DFT results

1. rubidium calcium antimonide RbCaSb (P4/nmm): r2SCAN m*_DOS,e 0.94 m_0, electron effective mass in the lightest direction 0.44 m_0, largest principal value of the conduction-band effective mass tensor 0.68 m_0, CB to CB+1 separation ΔE at the CBM k-point 0.54 eV, hole DOS mass 11.77 m_0, hole effective mass in the lightest direction 2.16 m_0
2. AlGe2HTe (P3m1): r2SCAN+rVV10 m*_DOS,e 0.13 m_0, electron effective mass in the lightest direction 0.06 m_0, largest principal value of the conduction-band effective mass tensor 0.69 m_0, CB to CB+1 separation ΔE at the CBM k-point 1.39 eV, hole DOS mass 1.86 m_0, hole effective mass in the lightest direction 0.31 m_0
3. LiTaN2 (R-3m): r2SCAN+rVV10 m*_DOS,e 1.43 m_0, electron effective mass in the lightest direction 0.48 m_0, largest principal value of the conduction-band effective mass tensor 0.80 m_0, CB to CB+1 separation ΔE at the CBM k-point 3.37 eV, hole DOS mass 3.51 m_0, hole effective mass in the lightest direction 0.77 m_0
4. ordered Cd0.5Zn0.5PS3 (C2): r2SCAN+rVV10 m*_DOS,e 0.366 m_0, electron effective mass in the lightest direction 0.251 m_0, largest principal value of the conduction-band effective mass tensor 0.831 m_0, minimum vertical separation between the two lowest conduction bands near the CBM 1.36 eV, hole DOS mass 2.215 m_0, hole effective mass in the lightest direction 0.679 m_0